Simulation summary

We ran DFT (PBEsol) on MnP-type NiSi (Pnma) and found that its average DOS within approximately ±0.2 eV of the Fermi level is 0.255 states/eV per atom.
We ran vdW-DF-cx on gallium(II) sulfide (F-43m) and found that its average DOS within approximately ±0.2 eV of the Fermi level is 0.725 states/eV per atom, its avg. Fermi velocity v_F is 3.923 10⁵ m/s and its relative energy vs. the R-3m polymorph is 450.1 meV atom⁻¹.